{"formula": "Al2SbAs", "sg": "P-4m2", "case": "Pd on Al's site, an ordered alloy", "xc": "DD-RSH-CAM", "distance from the Pd atom to its nearest neighbour, As (charge +1) [Å]": 2.43, "displacement of the Pd atom from the lattice site (charge +1) [Å]": 0.40, "distance from the Pd atom to its nearest neighbour, As (charge 0) [Å]": 2.48, "displacement of the Pd atom from the lattice site (charge 0) [Å]": 0.27, "distance from the Pd atom to its nearest neighbour, As (charge -1) [Å]": 2.51, "displacement of the Pd atom from the lattice site (charge -1) [Å]": 0.08}